Computed values

Crystal, Space group, System, Method, Volume [Å³ per atom]
WMoN2, P3m1, uniaxial strain ∥ [11-20]: +1.2%, PBE, 10.3
Li2TaNbO6, C2, +1% uniaxial strain along [010], WC, 12.0